InScLi₂O₄ (I-4m2, tetragonal) | PBEsol | volume: 10.5 Å³/atom
bismuth antimonide (R3m, rhombohedral) | TPSS | volume: 33.6 Å³/atom
LaSb₅O₁₂ (R-3m, rhombohedral), -1.2% isotropic strain within the (0001) plane | PBEsol | strain normal to the (0001) plane: 0.849 %
ZrHf₃N₂ (Amm2, orthorhombic), 15 GPa | LDA | volume: 14.0 Å³/atom
CaPbTi2O6 (P4/mmm) | MACE-MPA-0 (machine-learned potential) | volume: 12.2 Å³/atom
BaNi2As2 (C2/m), -1% biaxial strain in the (001) plane | LDA | density of states within about 0.2 eV of the Fermi level: 0.734 states/eV per atom
Nb3CS2 (P-3m1) | MACE-MPA-0 (machine-learned potential) (remark: without LO-TO splitting) | highest zone-center phonon frequency: 579 cm-1
Al₈Se₅S₃ (Pm, monoclinic) | PBE+D3(BJ) | shortest distance from Al to its first shell of neighbours: 2.324 Å | longest distance from Al to its first shell of neighbours: 2.568 Å
In₂PAs (P-4m2, tetragonal), 4 GPa | LDA (remark: without LO-TO splitting) | highest zone-center phonon frequency: 331 cm-1
InGaAlAs3 (Cm) | PET-OMAD-S+D3(BJ) (machine-learned potential) | volume: 23.7 Å³/atom
Si2CGe (P3m1) | PET-OMat-S (machine-learned potential) | formation energy: 0.34 eV/atom
Cu₃NbTi (I4mm, tetragonal), +2.25% shear deformation between [110] and [001] | PBEsol | density of states within about 0.2 eV of the Fermi level: 0.607 states/eV per atom | spin polarisation near the Fermi level: 0.38 % | largest spin moment on one atom: 0.186 μB | energy relative to the unstrained cell: 1.739 meV/atom | shear stress: 1.801 GPa
NbLiS₃ (R-3, rhombohedral) | WC | mean electron effective mass: 0.80 m_e
D019 YAl3 (P63/mmc), -2.4% biaxial strain in the (0001) plane | PBEsol | strain normal to the (0001) plane: 1.632 %
Sc2InN3 (P-3m1), -1% biaxial strain in the (10-10) plane | r2SCAN (remark: without LO-TO splitting) | highest zone-center phonon frequency: 659 cm-1
Ni₂Co₂SiGe (P-6m2, hexagonal) | LDA (remark: doubtful: it includes the strain energy of another functional's geometry) | formation energy: -0.40 eV/atom
VTiO₄ (I-4m2, tetragonal), Pmn2₁ symmetry before optimization | LDA (remark: doubtful: it includes the strain energy of another functional's geometry) | formation energy: -3.03 eV/atom
HfGeO4 (P-421m) | HSEsol | calculated band gap: 4.28 eV
ZrIn₂N₂S₂ (P-6m2, hexagonal) | PET-OMAD-S (machine-learned potential) | formation energy: -0.47 eV/atom
InB5N5P (P3m1) | r²SCAN+D3(BJ) | density of states within about 0.4 eV of the Fermi level: 0.217 states/eV per atom
titanium dioxide (Fd-3m, cubic), ε_biax = -2.25% in the (110) plane, all other strains zero | PBE0 | calculated band gap: 5.89 eV; vs experiment: TiO2 (TiO2(B)): band gap 3.0 eV (n-type)
Ga₂PAs (Pmn2₁, orthorhombic), +2.4% uniaxial strain parallel to [010] | HSE06@PBE | calculated smallest direct gap: 1.791 eV; vs experiment: GaP0.5As0.5 (alloy, F-43m): smallest direct gap 2.04 eV (polycrystal, 1e+17 carriers per cm³, 300 K, electroreflectance)
Ge₃SiO₈ (Cmmm, orthorhombic), +3% isotropic strain within the (001) plane | LDA | calculated smallest direct gap: 1.926 eV
CuCo (Pmmn, orthorhombic), same cell size and shape as PtCu | PBEsol (remark: doubtful) | mean Fermi velocity: 2.713 10⁵ m/s
Sn₂Si₃Ge₅ (R3m, rhombohedral), -1.5% uniaxial strain parallel to [1-100] | PBE | density of states within about 0.2 eV of the Fermi level: 0.070 states/eV per atom | energy relative to the unstrained cell: 1.796 meV/atom | uniaxial stress, positive in tension: -1.417 GPa
Al₅N₂P₂As (I-4m2, tetragonal) | MACE-MPA-0 (machine-learned potential) (remark: doubtful: it relaxed to a cell whose proportions differ from the given one's by over 8%) | shear modulus (Hill average): 36.96 GPa | Young's modulus (Hill average): 99.19 GPa | elastic constant C11: 137.3 GPa | elastic constant C12: 70.84 GPa | elastic constant C13: 97.63 GPa | elastic constant C33: 146.9 GPa
NbTaN₂ (P-6m2, hexagonal) | PBE | lattice constant a: 2.956 Å | lattice constant c: 5.784 Å | density: 11.45 g/cm³ | mean distance to the nearest neighbour: 2.235 Å | shortest distance from N to its first shell of neighbours: 2.233 Å | longest distance from N to its first shell of neighbours: 2.241 Å
Co6PtNi (P4/mmm) | LDA | density of states within about 0.2 eV of the Fermi level: 1.176 states/eV per atom | spin polarisation near the Fermi level: -62.92 % | largest spin moment on one atom: 1.695 μB
Fe2PtPdNi8 (Pm), -4.5% uniaxial strain along [001] | EAM (force field) | energy relative to the unstrained cell: 7.749 meV/atom | uniaxial stress, positive in tension: -3.790 GPa
W₂NbS₆, isolated sheet, biaxial strain ε∥ = +2% | PBEsol | mean distance to the nearest neighbour: 2.414 Å | height between the outermost atoms: 3.083 Å | shortest distance from W to its first shell of neighbours: 2.406 Å | longest distance from W to its first shell of neighbours: 2.419 Å
cobalt pernitride (P-3m1, trigonal) | vdW-DF-cx | lowest optical phonon at the zone centre (negative if imaginary): -242.0 cm⁻¹
Pb₄AsTe₂Br (P-1, triclinic), chemically ordered, P-1 | PBE | hole mass (harmonic mean over directions): 0.155 m_e | energy relative to the C2/m order: 0.576 meV/atom